DFT results

According to transition-state theory on optB88-vdW//r2SCAN+rVV10, MoF6 adsorbed on a full inhibitor layer of butanethiol (bound by BuSH → C4H9S* + ½ H2; 6.1 per nm²), less one molecule per cell, on W (110), bare (1.48 nm² cell, gas at 10 Pa) (remark: not checked against measurements; the inhibitors move aside, over an unknown barrier; the reference layer relaxed to a lower form; with estimated vibrations) has a base-10 logarithm of the equilibrium fractional coverage of the intact adsorbate at 400 °C, without reactions of 0.0. According to transition-state theory on optB88-vdW//r2SCAN+rVV10, trichloro(cyclopentadienyl)hafnium adsorbed on a full inhibitor layer of acetylacetone (enol) (bound by Hacac + OH* → C5H7O2* + H2O; 3.3 per nm²) on amorphous HfO2 with 6.7 OH per nm² (1.19 nm² cell, gas at 10 Pa) (remark: not checked against measurements; one patch of a glass that a learned potential made; with estimated vibrations) has a base-10 logarithm of the equilibrium fractional coverage of the intact adsorbate at 250 °C, without reactions of -7.3. According to transition-state theory on HSE06-D3(BJ)//r2SCAN+rVV10, HfCl4 adsorbed on a full inhibitor layer of benzoic acid (bound by PhCOOH + OH* → C7H5O2* + H2O; 3.4 per nm²) on amorphous SiO2 film surface with an areal OH density of 4.1/nm² (1.45 nm² cell, gas at 10 Pa) (remark: not checked against measurements; one patch of a glass that a learned potential made; the slab has a lower form; with estimated vibrations) has a base-10 logarithm of the equilibrium fractional coverage of the intact adsorbate at 250 °C, without reactions of -3.6. According to transition-state theory on r2SCAN+rVV10, (benzene)(1,3-cyclohexadiene)ruthenium adsorbed on TiN(111) + 1 ML O (next-layer N sites) + 1/3 ML H (on O) (0.93 nm² cell, gas at 10 Pa) (remark: not checked against measurements) has a base-10 logarithm of the equilibrium fractional coverage of the intact adsorbate at 250 °C, without reactions of -5.3. At the transition-state theory on r2SCAN+rVV10 level, tricarbonyl(trimethylenemethane)ruthenium adsorbed on a full inhibitor layer of (dimethylamino)trimethylsilane (bound by SiMe3(NMe2) → SiC5H14N* + ½ H2; 1.9 per nm²), less one molecule per cell, on bare Cu(110) (1.08 nm² cell, gas at 10 Pa) (remark: not checked against measurements; with estimated vibrations) shows a base-10 logarithm of the equilibrium fractional coverage of the intact adsorbate at 250 °C, without reactions of 0.0. At the transition-state theory on rev-vdW-DF2//r2SCAN+rVV10 level, (2,4-dimethylpentadienyl)(ethylcyclopentadienyl)ruthenium adsorbed on a full inhibitor layer of ethanol (bound by EtOH → C2H5O* + ½ H2; 5.7 per nm²) on bare Ru(0001) (1.57 nm² cell, gas at 10 Pa) (remark: not checked against measurements; with estimated vibrations) shows a base-10 logarithm of the equilibrium fractional coverage of the intact adsorbate at 250 °C, without reactions of -10.8.